DFT results

amorphous InGaZnO_x (In/Ga/Zn molar ratio 2/1/3), In atom (neighbours O at 2.10, 2.12, 2.17, 2.23, 2.26 and 2.35 Å; nearest metal In at 3.21 Å; 3.12 Å from the defect) at interstitial H (charge 0; as H on metal; nearest metals Zn at 1.8 Å, Zn at 1.9 Å, Zn at 2.6 Å, Ga at 2.6 Å and Zn at 3.0 Å) | DFT (r2SCAN) (remark: a learned potential made the glass; the structure isn't a minimum in HSE06; this method's Ga and In couplings were 30 to 70% too small in two measured radicals; the isotropic part lacks core polarization; this form is never the stable one in HSE06) | isotropic hyperfine parameter a for In-115 -25.7 MHz | principal hyperfine parameter Aii of ¹¹⁵In (smallest in magnitude) -24.8 MHz | A_mid(¹¹⁵In) (hyperfine principal value of intermediate magnitude) -25.7 MHz | ¹¹⁵In hyperfine coupling tensor principal component (largest in magnitude) -26.6 MHz
the reaction CCHCHCHC* → CHCHC* + CHC* on Rh(211) | harmonic transition-state theory on rev-vdW-DF2 (remark: this method missed its lab check on barriers) | log10 of the forward rate constant in s⁻¹ at 200 °C 1.4 | log10 of the forward rate constant in s⁻¹ at 300 °C 3.5 | log10 of the forward rate constant in s⁻¹ at 400 °C 5.0 | 300 °C reverse rate constant per site at unit coverages, log10(k/s⁻¹) 1.8
an isolated pair of neutral Co and Zr atoms, lowest electronic state found, head-on collision, by centre-of-mass energy | scalar-relativistic CCSD(T) (remark: not checked against measurements; less sure, as one determinant describes the pair poorly) | minimum internuclear distance at a collision energy of 30 eV 1.211 Å | minimum internuclear distance at a collision energy of 100 eV 0.994 Å
Si, substitutional Mn impurity, charge 0, spin 3/2, about C3v symmetry, nucleus: Si with 4 Si at 2.36 to 2.37 Å, 5.94 Å from the atom with the most spin, mean of 6 alike | r²SCAN on HSE06 geometries (remark: may be spin-contaminated) | integrated spin magnetization in the atom's Voronoi volume -0.020 electrons
clean W(110), tetrakis(dimethylamido)molybdenum adsorbed on a full inhibitor layer of acetylacetone (enol) (bound by Hacac → C5H7O2* + ½ H2; 2.7 per nm²), surface cell area 1.48 nm² | r²SCAN+rVV10 (remark: not checked against measurements) | molecular E_ads, negative for exothermic adsorption -0.73 eV
rock-salt phase of MgO, (001) thin film with in-plane lattice fixed to that of TiN, I4/mmm structure, pseudocubic frame with a ≤ b | r²SCAN+rVV10 (remark: this method missed its lab check; functionals give different space groups; r2SCAN+rVV10 missed a lab check of how strain shifts anatase's soft mode) | soft-mode frequency along the a axis 384 cm-1 | frequency of the b-polarised soft phonon 384 cm-1 | wavenumber of the soft transverse optical phonon polarised along c 433 cm-1 | fractional soft-mode contribution to ε_ion along a 1 | ratio of the soft-mode dielectric strength to the ionic permittivity along b 1 | ratio of the soft-mode dielectric strength to the ionic permittivity along c 1
zincblende Ge0.5Si0.5 (space group F-43m, no. 216), Hf dopant on a Si site, ordered cell, neutral defect | DFT (r2SCAN) | Hf–Ge interatomic distance (4 closest Ge neighbours) 2.59 Å | harmonic hafnium–germanium stretch constant for the 4 closest germanium atoms 9.1 eV/Å²
rutile GeO2, Ge vacancy, defect charge 0, total spin 1, approximate point group Cs | DD-PBE0 on HSE06 geometries (remark: such values missed their lab check; a lower, rearranged state exists; the state is in doubt; the ground state is unsure; not corrected for spin contamination) | axial ZFS DSS from the spin-spin interaction alone 57559 MHz | absolute value of the rhombic ZFS parameter E (spin-spin part) 379 MHz
MeC(NMe)2* + H2O* → MeC(NMe)(NHMe)* + OH* on Ru(0001), HMe-amd: N,N'-dimethylacetamidine, Me-amd: N,N'-dimethylacetamidinate | optB88-vdW//rev-vdW-DF2 (remark: the same calculation in rev-vdW-DF2 missed its lab check) | E_act vs. separately adsorbed reactants 0.22 eV
two-atom system of uncharged Ti and Pd in free space, energy: CM frame, scattering: classical, potential: repulsive part, state: lowest found | scalar-relativistic LDA (remark: not checked against measurements) | cross section for momentum transfer at an energy of 100 eV 3.74 Å² | cross section for momentum transfer at an energy of 300 eV 2.40 Å² | cross section for momentum transfer at an energy of 1000 eV 1.36 Å² | cross section for momentum transfer at an energy of 3000 eV 0.699 Å²
bare Ir(111), C atom (bonded to 3 H and N; one of 8 alike) of intact adsorbed Zr(NMe2)4, coverage 0.98 per nm² | r²SCAN ΔSCF on r²SCAN+rVV10 geometries (remark: not checked against measurements) | shift in carbon 1s binding energy from that of carbon bonded to 3 H and N in gaseous tetrakis(dimethylamino)zirconium, after addition of the adsorbate-free surface's work function -0.78 eV | initial-state part of the C 1s shift (relative to C bonded to 3 H and N in gaseous Zr(NMe2)4, after adding the adsorbate-free surface's work function) 1.50 eV | final-state (screening) part of the C 1s shift (relative to C bonded to 3 H and N in gaseous Zr(NMe2)4, after adding the adsorbate-free surface's work function) -2.28 eV
monoclinic HfO2 (space group P2_1/c, no. 14), Ta dopant on a Hf site, +1 charge state, 1 × 10²⁰ defects per cm³, at 300 K within the relaxation time approximation, excluding scattering by free carriers | PBEsol (partly with r²SCAN force constants) + T-matrix and Boltzmann transport (remark: the same calculation in r2SCAN missed its lab check on dopants that give free carriers; the defect's scattering is probably a little low; the change in the bonds probably reaches beyond the atoms calculated; the host's anharmonic force constants fit less well than usual) | frequency up to which the spectral thermal conductivity integrates to 50% of κ_lat 2.3 THz | phonon mean free path at 50% cumulative thermal conductivity 42 nm
6-cation-layer rutile (P42/mnm) TiO2(101) slab in vacuum, 2×1 supercell, 2 NH3 adsorbed on each surface per 50 Å² cell | r²SCAN+rVV10 (remark: not checked against measurements) | specific surface energy (mean of both faces, relative to the crystal and free NH3 at 0 K) 0.5 J m⁻²
GaSb, P dopant on a Ga site | hybrid DFT (HSE06) (remark: an unsure finite-size correction; unreliable, as a larger cell changes the relaxation energy greatly) | Franck-Condon shift dFC for capture of a hole by a center of charge 0 0.14 eV | mean phonon energy ħω for hole capture at q = 0 20 meV
ordered In0.125Al0.875N (space group Cm, no. 8), La dopant on an Al site, ordered alloy, Wyckoff position 2a, coordinated by 4 N at an average distance of 1.91 Å, chemical potentials referenced to the elemental phases | rev-vdW-DF2 with HSE06 band edges (remark: not converged with the cell's size; not checked against measurements) | defect formation energy with EF halfway between the VBM and CBM 2.58 eV | lowest-formation-energy charge state at midgap 0.00 e
an antiparallel bilayer of HfSe2 sliding from AbC AcB to AbC BaC stacking, at +4% biaxial strain, sites lettered from the bottom, anions in capitals | r²SCAN+rVV10 (remark: not checked against measurements) | shear-type domain boundary energy (Frenkel-Kontorova) 0.643 eV/nm | tensile-type domain boundary energy (Frenkel-Kontorova) 0.963 eV/nm | Frenkel–Kontorova width of a tensile-type domain wall 6.75 nm
N_O in a-In2O3, O site, originally CN = 4 with r(O–In) = 2.09, 2.14, 2.21, 2.27 Å | hybrid DFT (HSE06) (remark: a learned potential made the glass; not checked against measurements, and a related check on crystals missed; the RPA puts such levels lower in energy; one site in one model) | Ec − ε(-1/+1) 0.31 eV
amorphous Al2O3 surface with an OH density of 7.2 nm⁻², reaction O-H* + Mo(MeCp)(CO)2(NO) → O-Mo(CO)2(NO)* + MeCpH (Mo(MeCp)(CO)2(NO) = dicarbonyl(methylcyclopentadienyl)(nitrosyl)molybdenum), cell footprint 1.11 nm², gas pressure set to 10 Pa | transition-state theory on optB88-vdW//r²SCAN+rVV10 (remark: r2SCAN+rVV10 missed its lab check on sticking probabilities; a higher saddle may lie on the way; crowded by its periodic images; one patch of a glass that a learned potential made; the slab has a lower form; with estimated vibrations) | common logarithm of the net per-site reaction rate in s⁻¹ at 150 °C, competition from other reactions ignored -3.6 | common logarithm of the net per-site reaction rate in s⁻¹ at 250 °C, competition from other reactions ignored -2.5 | common logarithm of the net per-site reaction rate in s⁻¹ at 350 °C, competition from other reactions ignored -2.1 | common logarithm of the net per-site reaction rate in s⁻¹ at 450 °C, competition from other reactions ignored -2.0
a free-standing (101) film of 10 cation layers cut from tetragonal (P42/nmc) ZrO2, indexed on a 3.6 × 3.6 × 5.2 Å cell, bare | r²SCAN+rVV10 (remark: not checked against measurements) | average bond length d_avg of surface O coordinated to 3 metal atoms 2.24 Å | mean Bader charge qB of μ_3-O at the surface -1.34 e | average bond length d_avg of surface O coordinated to 4 metal atoms 2.21 Å | mean Bader charge qB of μ_4-O at the surface -1.34 e
Ga-site Al with added H close to the a-HfO2/a-InGa3Zn2O8 interface, in the amorphous InGa3Zn2O8, 1.1 Å away from interface 1 | HISS (remark: one site in one model; not checked against measurements) | energy required to remove the H atom to a free atom, with the Fermi level at the VBM of amorphous InGa3Zn2O8 6.47 eV | binding energy of H relative to a free H atom (positive if bound), Fermi level at midgap of amorphous InGa3Zn2O8 4.57 eV | energy released on binding a free H atom, with the Fermi level at the conduction-band minimum of amorphous InGa3Zn2O8 2.66 eV
initially bare TiN(100), after adsorbing 11.2 Cl per nm², removal of one surface atom as TiCl4(g), 0.71 nm² cell | RPBE//r²SCAN+rVV10 (remark: not checked against measurements; a rebuilt layer, which a real surface needn't reach; an upper bound) | removal energy at the easiest site found, with any ligands taken from the surface -1.25 eV
gas-phase dissociative electron attachment e⁻ + BMe2(AsH3) → BMe2⁻ + AsH3 | PBE0-D3(BJ)//ωB97X-D3(BJ) (remark: not checked against measurements; the neutral has a lower form) | thermochemical reaction threshold ΔE(0 K) 0.73 eV
metathesis reaction Ga(CH3)3 + AlI3 → Ga(CH3)2I + Al(CH3)I2 in the gas phase | CCSD(T)//ωB97X-D3(BJ) (remark: not checked against measurements) | enthalpy change from reactants to products at 298 K -23.8 kJ/mol
gas-phase abstraction Ru(cymene)(tmm) + CH3 → Ru(cyclo[C(C(CH3)2)CHCHC(CH3)CHCH])(tmm) + CH4, cymene: p-cymene, tmm: trimethylenemethane | transition-state theory with Eckart tunneling on PBE0-D3(BJ)//ωB97X-D3(BJ) (remark: not checked against measurements) | log₁₀ of the second-order rate constant (cm³ molecule⁻¹ s⁻¹) in the infinite-pressure limit at 100 °C -15.7 | log₁₀ of the second-order rate constant (cm³ molecule⁻¹ s⁻¹) in the infinite-pressure limit at 200 °C -15.2 | log₁₀ of the second-order rate constant (cm³ molecule⁻¹ s⁻¹) in the infinite-pressure limit at 300 °C -14.9 | log₁₀ of the second-order rate constant (cm³ molecule⁻¹ s⁻¹) in the infinite-pressure limit at 400 °C -14.6
gas-phase ion-pair formation e⁻ + Ca(allyl)2 → Ca(allyl)⁺ + allyl⁻ + e⁻ | PBE0-D3(BJ)//ωB97X-D3(BJ) (remark: not checked against measurements) | thermochemical reaction threshold ΔE(0 K) 7.30 eV
adlayer of SiH3 on the Si termination of Mo3Si(110), supercell area of 1.35 nm² | rev-vdW-DF2 (remark: not checked against measurements) | average formation energy per adsorbate at a coverage of 0.7 nm⁻², relative to gas-phase SiH4 and H2 -1.18 eV | average formation energy per adsorbate at a coverage of 3.0 nm⁻², relative to gas-phase SiH4 and H2 -1.17 eV | average formation energy per adsorbate at a coverage of 3.7 nm⁻², relative to gas-phase SiH4 and H2 -1.00 eV | average formation energy per adsorbate at a coverage of 4.4 nm⁻², relative to gas-phase SiH4 and H2 -0.90 eV | average formation energy per adsorbate at a coverage of 5.9 nm⁻², relative to gas-phase SiH4 and H2 -0.77 eV
gas-phase dissociation AlH2(OSiMe3)⁺ → AlH2 + OSiMe3⁺ (rearranged) | ωB97M-V//ωB97X-D3(BJ) (remark: not checked against measurements) | energy of dissociation at 0 K 2.65 eV
Ni(tmeda)(CH3)Cl adsorbed on Ni(111), tmeda: tetramethylethylenediamine | r²SCAN+rVV10//rev-vdW-DF2 (remark: the same calculation in rev-vdW-DF2 missed its lab check) | ΔEf (vs. Ni(s), CH4(g), NH3(g), HCl(g), H2(g)) 4.46 eV
diamond-cubic Ge (space group Fd-3m), N on Ge's site | DD-RSH-CAM (remark: an unsure finite-size correction; spin-orbit coupling matters here, and is left out; may be too deep; a less sure level; this method missed its lab check) | ε(-1/0) − Ev 0.14 eV | Ec − ε(-1/0) 0.57 eV
amorphous SiO2 surface with an OH density of 4.1 nm⁻², reaction [C2H2O2]H* + RuO4 → [C2H2O2]ORuO2(OH)* at a full inhibitor layer of acetic acid (bound by AcOH + OH* → C2H3O2* + H2O; 3.4 per nm²), surface cell area 1.45 nm² | HSE06-D3(BJ)//r²SCAN+rVV10 (remark: not checked against measurements; one patch of a glass that a learned potential made; the slab has a lower form) | apparent activation energy relative to the separated reactants 0.92 eV | reaction barrier from the adsorbed state 1.50 eV | final-state energy with products adsorbed, relative to reactants at infinite separation -1.83 eV
CHCCC(ads) → CHC(ads) + C2(ads) on Mo(110) | rev-vdW-DF2 | length of the breaking C-C bond at the TS 1.91 Å | imaginary frequency of the transition state (magnitude, rigid slab) 366 cm-1 | Bader charge on the adsorbate in the transition state (net) -2.38 e | zero-point vibrational energy correction to the forward reaction barrier -0.04 eV
atomic F adsorbed on hydroxylated MgO(111), with 13.1 bridging OH per nm², coverage 1.09 per nm², reacted: on 3 Mg, HO came loose from the slab, and in the surface 3 Mg-O bonds opened | RPBE-D3//r²SCAN+rVV10 (remark: not checked against measurements; other products may be lower) | energy of reactive adsorption from the gas phase, negative for exothermic adsorption -2.36 eV